When Cu₄FeS₅ (No. 82) is calculated with GGA-PBE, the max. atomic moment is 2.32 Bohr magnetons, the saturation magnetic polarisation Js is 0.13 T, the absolute value of the spin polarization at EF is 74 % and the energy change from FM to the most stable non-FM ordering is 39 meV per magnetic atom.